r2SCAN meta-GGA gives CaSb₂ (No. 11) a density of states N(E) averaged over approximately E_F ± 0.4 eV of 0.200 states/eV per atom.
DFT-LDA predicts that a neutral vacancy on the Nb sublattice (site 1 of 3) in NbSiC₂ (No. 156) (48-atom supercell) has a density of states N(E) averaged over approximately E_F ± 0.4 eV of 0.366 states/eV per atom.
r2SCAN meta-GGA predicts that a neutral native Ge interstitial in SiGe₇ (No. 8) (32-atom supercell) has a density of states N(E) averaged over approximately E_F ± 0.4 eV of 0.187 states/eV per atom.
DFT (PBEsol) predicts that Sb replacing Sn (next to 3 Au, 2 Pd and 2 Sn) in InPdAu₃Sn₃ (No. 6) (16.7% Sb-doped) has a density of states N(E) averaged over approximately E_F ± 0.4 eV of 0.377 states/eV per atom.
AM05 predicts that N replacing B in Fe₂AlB₂ MAB phase (25% N-doped) has a density of states N(E) averaged over approximately E_F ± 0.4 eV of 0.637 states/eV per atom, a spin polarisation of the electronic states near the Fermi level of -10.76 %, a M_tot per cell of 2.762 μ_B and a max. atomic spin moment m_s of 0.970 μ_B.
optB88-vdW gives MoGeSi (Cmcm) a density of states N(E) averaged over approximately E_F ± 0.4 eV of 0.194 states/eV per atom.
AM05 gives Ge replacing Ga in Hf₅Ga₃ (No. 193) (16.7% Ge-doped) a density of states N(E) averaged over approximately E_F ± 0.4 eV of 0.633 states/eV per atom.
WC predicts that fcc La has a density of states N(E) averaged over approximately E_F ± 0.4 eV of 1.705 states/eV per atom.
SCAN predicts that Au₄In₄Sn₃Sb (No. 6) has a density of states N(E) averaged over approximately E_F ± 0.4 eV of 0.342 states/eV per atom.
DFT-LDA gives Sb substituting for Ge in PbGeCSi (P3m1) (11.1% Sb) a density of states N(E) averaged over approximately E_F ± 0.4 eV of 0.148 states/eV per atom.
AM05 predicts that Ga replacing Zn in CuZnO₂ (No. 156) (25% Ga-doped) has a density of states N(E) averaged over approximately E_F ± 0.4 eV of 0.550 states/eV per atom.
DFT (PBE) predicts that a neutral vacancy on the O sublattice (next to 1 Cu) in Sr₂CuO₃ (No. 71) (30-atom supercell) (remark: doubtful: the average over energy may be far from the value at the Fermi level itself, and can even change the other way) has a density of states N(E) averaged over approximately E_F ± 0.4 eV of 0.159 states/eV per atom.
optB88-vdW predicts that PtTe2 (P-3m1) has a density of states N(E) averaged over approximately E_F ± 0.4 eV of 0.388 states/eV per atom.
DFT (PBEsol) gives CeLaH₄ (No. 166) (remark: doubtful) a density of states N(E) averaged over approximately E_F ± 0.4 eV of 1.138 states/eV per atom and a spin polarisation of the electronic states near the Fermi level of 59.00 %.
r2SCAN meta-GGA predicts that B replacing P (next to 2 Mo and 4 Ta) in TaWMo₂P₄ (No. 25) (25% B-doped) has a density of states N(E) averaged over approximately E_F ± 0.4 eV of 0.377 states/eV per atom.
DFT-LDA predicts that Ag₃In (No. 69) has a density of states N(E) averaged over approximately E_F ± 0.4 eV of 0.285 states/eV per atom.
DFT (PBEsol) gives HfZr₄N₅ (No. 12) a density of states N(E) averaged over approximately E_F ± 0.4 eV of 0.313 states/eV per atom.
DFT (PBEsol) gives a neutral vacancy on the Ti sublattice in TiTaCN (No. 160) (28-atom supercell) a density of states N(E) averaged over approximately E_F ± 0.4 eV of 0.266 states/eV per atom.
optB88-vdW predicts that Se substituting for S in 1T-TaS2 (P-3m1) (1 in 18) has a density of states N(E) averaged over approximately E_F ± 0.4 eV of 0.440 states/eV per atom.
r2SCAN meta-GGA gives a neutral vanadium-on-Zr antisite in C15 ZrV₂ (No. 227) (24-atom supercell) a density of states N(E) averaged over approximately E_F ± 0.4 eV of 1.839 states/eV per atom.
r²SCAN+rVV10 gives Mg₅Au (No. 155) a density of states N(E) averaged over approximately E_F ± 0.4 eV of 0.315 states/eV per atom.
DFT (PBE) gives Li₄MnVCo₂P₄ (No. 121) a density of states N(E) averaged over approximately E_F ± 0.4 eV of 0.491 states/eV per atom, a spin polarisation of the electronic states near the Fermi level of -9.01 %, a frequency of the highest optical mode at Γ in the computed cell of 406.0 cm^-1, a max. atomic spin moment m_s of 1.728 μ_B and an alloy formation enthalpy from the P4̄m2 parent compounds Li₂MnCoP₂ and Li₂VCoP₂ of 4.632 meV/atom.
DFT (PBEsol) predicts that La₃AgAu₃Sn₄ (No. 8) has a density of states N(E) averaged over approximately E_F ± 0.4 eV of 0.305 states/eV per atom and an alloy formation enthalpy from the C2/m parent compounds La₃Ag₄Sn₄ and La₃Au₄Sn₄ of -8.248 meV/atom.
PW91 gives LaCe₇ (No. 225) a density of states N(E) averaged over approximately E_F ± 0.4 eV of 2.628 states/eV per atom.
WC predicts that As replacing Ge in Pt₂GeSi (No. 11) (25% As-doped) has a density of states N(E) averaged over approximately E_F ± 0.4 eV of 0.326 states/eV per atom.
rev-vdW-DF2 gives a neutral vacancy on the Ti sublattice (next to 6 N) in Ti₅CN₄ (No. 12) (30-atom supercell) a density of states N(E) averaged over approximately E_F ± 0.4 eV of 0.305 states/eV per atom.
DFT (PBEsol) gives Zn replacing In in AlIn (No. 166) (1 in every 16 substituted) (remark: doubtful: the k-mesh, or the interpolation on it, may be too coarse) a density of states N(E) averaged over approximately E_F ± 0.4 eV of 0.353 states/eV per atom.
DFT (PBEsol) predicts that a neutral vacancy on the In sublattice (11-fold site) in In₂Bi (No. 194) (36-atom supercell) has a density of states N(E) averaged over approximately E_F ± 0.4 eV of 0.451 states/eV per atom.
PBEsol+SOC predicts that NaPb3 (Pm-3m) has a density of states N(E) averaged over approximately E_F ± 0.4 eV of 0.436 states/eV per atom.
optB88-vdW gives Hf₃Si₃P₈ (No. 44) a density of states N(E) averaged over approximately E_F ± 0.4 eV of 0.301 states/eV per atom.
r2SCAN meta-GGA gives a neutral vacancy on the W sublattice in TaWMo (No. 107) (27-atom supercell) a density of states N(E) averaged over approximately E_F ± 0.4 eV of 0.551 states/eV per atom.
PBE+D3(BJ) predicts that Zn replacing Al (site 2 of 2) in Cu₁₅Al₄ (No. 123) (12.5% Zn-doped) has a density of states N(E) averaged over approximately E_F ± 0.4 eV of 0.313 states/eV per atom.